Task: estimate the PBEsol result for cubic ZrO2 (space group Fm-3m) (at 8 GPa).
Answer: wavenumber of the lowest-lying optical phonon at the Brillouin zone centre (negative if imaginary) 278.6 cm⁻¹

Task: estimate the LDA result for NiIr2CoSi4 (space group Pm, no. 6) (pressure: 12 GPa).
Answer: density of states within about 0.2 eV of the Fermi energy 0.403 states/eV per atom